DFT results

compound & case & theory & remark & result \\
\hline
a-InGaZnO (In:Ga:Zn = 1:3:6) & Zn atom (bonded to 5 O; 2.73 Å from the defect) at interstitial H (charge -1; as a hydroxyl; nearest metals Zn at 2.3 Å, Zn at 2.4 Å, Ga at 2.4 Å, Zn at 2.7 Å and Zn at 2.9 Å) & LAK on r²SCAN geometries & such values missed their lab check; a learned potential made the glass; metals trap two of the electrons, and in HSE06 such forms are almost never as stable as charge +1 & ⁶⁷Zn NQCC (C_Q) 25.1 MHz \\
amorphous In-Zn mixed oxide with a molar In-to-Zn ratio of 1:5 & Zn atom (bonded to 5 O; 2.77 Å from the defect) at interstitial H (charge -1; as H on metal; nearest metals Zn at 1.7 Å, Zn at 1.9 Å, In at 2.5 Å, Zn at 2.6 Å and Zn at 2.7 Å) & HSE06 on r²SCAN geometries & such values missed their lab check; a learned potential made the glass; usually not the lowest form at this charge & ⁶⁷Zn NQCC (C_Q) 10.0 MHz \\
amorphous InGaZnO$_{4}$ with a low mass density of 5.53 g cm⁻³ & Zn atom (bonded to 4 O at 1.91 to 2.11 Å), sample 3, generated by quenching, no defect introduced & HSE06 on r²SCAN geometries & such values missed their lab check; a learned potential made the glass; the sign means little, as η is near 1 & ⁶⁷Zn NQCC (C_Q) 22.4 MHz \\
amorphous Ga-Zn mixed oxide with a molar Ga-to-Zn ratio of 1:5 & Zn atom (bonded to 4 O at 1.88 to 2.07 Å), sample 2, generated by quenching, no defect introduced & DFT (r2SCAN) & such values missed their lab check; a learned potential made the glass & ⁶⁷Zn NQCC (C_Q) -16.1 MHz; EFG tensor asymmetry 0.38 \\
a-InGaZnO (In:Ga:Zn = 1:3:2) & Zn atom (bonded to 5 O; to 4 O without the defect; 3.69 Å from the defect) at an O vacancy holding one H (charge -1; as H on metal; the missing O was bonded to 1 In, 1 Ga and 1 Zn; nearest metals Zn at 1.8 Å, In at 2.3 Å, Ga at 2.8 Å, Zn at 3.2 Å and Ga at 3.5 Å) & LAK on r²SCAN geometries & such values missed their lab check; a learned potential made the glass; metals trap two of the electrons, and in HSE06 such forms are almost never as stable as charge +1; includes a lasting rearrangement of the glass & ⁶⁷Zn NQCC (C_Q) 15.4 MHz \\
amorphous In-Zn mixed oxide with a molar In-to-Zn ratio of 1:1 & Zn atom (bonded to 4 O at 1.98 to 2.00 Å), sample 4, generated by quenching, no defect introduced & DFT (r2SCAN) & such values missed their lab check; a learned potential made the glass & ⁶⁷Zn NQCC (C_Q) -10.5 MHz; EFG tensor asymmetry 0.79 \\
amorphous Ga-Zn oxide (Ga:Zn = 5:1) & Zn atom (bonded to 4 O; 3.64 Å from the defect) at an O vacancy holding one H (charge -1; as H on metal; the missing O was bonded to 3 Ga; nearest metals Ga at 1.3 Å, Ga at 2.0 Å, Ga at 2.4 Å, Ga at 3.0 Å and Ga at 3.5 Å) & HSE06 on r²SCAN geometries & such values missed their lab check; a learned potential made the glass; metals trap two of the electrons, and in HSE06 such forms are almost never as stable as charge +1 & ⁶⁷Zn NQCC (C_Q) 38.4 MHz \\
amorphous In-Zn mixed oxide with a molar In-to-Zn ratio of 1:2 & Zn atom (bonded to 4 O at 1.91 to 2.02 Å) (the lower in coupling of 2 such), sample 1, generated by quenching, no defect introduced & HSE06 on r²SCAN geometries & such values missed their lab check; a learned potential made the glass; the sign means little, as η is near 1 & ⁶⁷Zn NQCC (C_Q) -17.7 MHz \\
amorphous In-Zn mixed oxide with a molar In-to-Zn ratio of 1:3 & Zn atom (bonded to 4 O; 3.10 Å from the defect) at an O vacancy holding two H (charge 0; as two H on metals; the missing O was bonded to 1 In and 3 Zn; nearest metals Zn at 2.1 Å, Zn at 2.1 Å, Zn at 2.3 Å, In at 2.3 Å and Zn at 3.2 Å) & LAK on r²SCAN geometries & such values missed their lab check; a learned potential made the glass & ⁶⁷Zn NQCC (C_Q) 23.6 MHz \\
amorphous In-Ga-Zn oxide (In:Ga:Zn = 2:1:1) & Zn atom (bonded to 4 O; 3.98 Å from the defect) at an O vacancy (charge 0; the missing O was bonded to 4 In; nearest metals In at 1.7 Å, In at 1.9 Å, In at 2.4 Å, In at 2.7 Å and In at 3.6 Å) & HSE06 on r²SCAN geometries & such values missed their lab check; a learned potential made the glass & ⁶⁷Zn NQCC (C_Q) 19.5 MHz \\
amorphous In-Ga-Zn oxide (In:Ga:Zn = 5:1:6) & Zn atom (bonded to 4 O; 2.80 Å from the defect) at interstitial H (charge -1; as a hydroxyl; nearest metals Zn at 2.3 Å, Zn at 2.4 Å, Zn at 2.8 Å, Zn at 2.8 Å and In at 2.8 Å) & DFT (r2SCAN) & such values missed their lab check; a learned potential made the glass; it may ionize in a larger cell; metals trap two of the electrons, and in HSE06 such forms are almost never as stable as charge +1; includes a lasting rearrangement of the glass & ⁶⁷Zn NQCC (C_Q) 22.4 MHz; EFG tensor asymmetry 0.22 \\
a-InGaZnO (In:Ga:Zn = 4:2:3) & Zn atom (bonded to 5 O; to 4 O without the defect; 2.46 Å from the defect) at interstitial H (charge +1; as a hydroxyl; nearest metals Zn at 2.5 Å, Zn at 2.5 Å, In at 2.5 Å, Ga at 2.8 Å and Ga at 2.8 Å) & DFT (r2SCAN) & such values missed their lab check; a learned potential made the glass & ⁶⁷Zn NQCC (C_Q) -12.7 MHz; EFG tensor asymmetry 0.38 \\